Measurements on unstrained BAs (F-43m) find a band gap of 1.8 eV (approximate value). LDA predicts that cubic BAs [F-43m] (+2% biaxial strain in the (110) plane) has a theoretical band gap of 0.95 eV.